Crystal & Space group & Case & Method & Remark & Result \\
\hline
amorphous SiO2 with 4.1 OH per nm² & - & reaction APTES → C9H22NO3Si* + H* (by N-H scission, opening one of the surface's Si-O bonds; APTES = (3-aminopropyl)triethoxysilane), 1.45 nm² cell & HSE06-D3(BJ)//r2SCAN+rVV10 & not checked against measurements; one patch of a glass that a learned potential made; the slab has a lower form & reaction energy from the separated reactants to the adsorbed products -1.45 eV \\
bare surface of amorphous InGaZnO4 & - & reaction H2 → H* + H* (dissociative adsorption), 1.16 nm² cell & r2SCAN+rVV10 & a product with both H on O may be much lower; one patch of a glass that a learned potential made & equilibrium length of the product's newly created H-O bond 0.97 Å; equilibrium length of the product's newly created H-Zn bond 1.55 Å \\
polar orthorhombic (Pca21) HfO2 with Si on 3.12% of the cation sites & - & stress-free, one quasi-random Hf31SiO64 cell, uniform polarization reversal with the polar and spacer layers swapping roles & GGA-PBEsol & not checked against measurements & energy of the switched state relative to the initial state, with the dopant sites unchanged 0.1 meV per formula unit; c-axis spontaneous polarization, half the polarization change on switching 49.4 μC/cm² \\
bare (100)-oriented silicon surface with asymmetric dimers in a primitive (2×2) pattern & - & O atom (bonded to C, and to Si of the surface) of intact adsorbed acetylacetone (enol), coverage 0.85 per nm² & r2SCAN+rVV10 & at best metastable, as a reacted form is lower & d(O–C) 1.38 Å; O–Si(surf) bond length 1.69 Å; height along the surface normal, measured from the adsorbate-free slab's topmost heavy atom 1.3 Å \\
gas-phase dissociative electron attachment e⁻ + MnMe(CO) → Mn(CO) + CH3⁻ & - & - & r2SCAN-D4//ωB97X-D3(BJ) & not checked against measurements; a structure keeps a stray imaginary mode; a ligand is only loosely held, with no true bond & thermochemical threshold at 0 K 2.96 eV \\
an isolated pair of neutral P and Cu atoms & - & lowest electronic state found, spin-unrestricted & scalar-relativistic r2SCAN & - & twice the total spin projection (2S_z) at 1.4 Å 2; twice the total spin projection (2S_z) at 1.5 Å 2; twice the total spin projection (2S_z) at 1.6 Å 2; twice the total spin projection (2S_z) at 1.8 Å 2; twice the total spin projection (2S_z) at 2 Å 2 \\
2H-WS2 & P63/mmc & interstitial Mg & r2SCAN+rVV10 & a lower state may be missing & number of unpaired electrons in the +2 charge state 0.0; number of unpaired electrons in the +1 charge state 1; number of unpaired electrons in the 0 charge state 0.0; Mg site-projected magnetic moment inside the PAW augmentation sphere, defect charge +1 0.04 μ_B \\
reaction SiHCl* → SiCl* + H* on Ru/Si-terminated CsCl-type RuSi(110) & - & - & rev-vdW-DF2 & not checked against measurements & ΔE_r (each adsorbed species calculated separately) 0.00 eV \\
amorphous HfO2 with 6.7 F per nm² & - & reaction Hf(NH3)2* + 4 F* → Hf vacancy + HfF4(NH3)2(g) at a top Hf atom (originally bonded to 5 F and 1 O), 1.19 nm² cell & ωB97M-V//r2SCAN+rVV10 & not checked against measurements; a state may be metastable; one patch of a glass that a learned potential made; the surface is metastable, as it has a lower form & desorption energy (E_des) of the etch product 4.57 eV \\
Pbcn ZrO2 (101) slab in vacuum (8 cation layers) & - & indexed on a 5.0 × 5.6 × 5.2 Å cell, bare & r2SCAN+rVV10 & not checked against measurements; the Pbcn crystal isn't quite a minimum; the film left that phase as it relaxed, and what it became depends on the search; the k-mesh can miss a band edge & ionisation energy (mean of both faces) 6.64 eV; electron affinity χ (two-surface average) 2.30 eV; calculated energy band gap (counting any surface states) 4.34 eV \\
H2Se/hydroxylated α-Al2O3(0001), bridging OH density 15.3 nm⁻² & - & coverage 0.73 per nm², intact & rev-vdW-DF2//r2SCAN+rVV10 & not checked against measurements & adsorption energy (negative if bound) -0.41 eV \\
monoclinic (P21/c) ZrO2 with Si on 6.25% of the cation sites & - & clamped to the polar phase's (001) plane at -3% biaxial strain, in its own lowest orientation, one quasi-random Zr30Si2O64 cell & LDA & not checked against measurements & shortest lattice parameter of the pseudocubic cell 4.854 Å; length of the middle pseudocubic axis 5.080 Å; longest pseudocubic lattice parameter 5.352 Å \\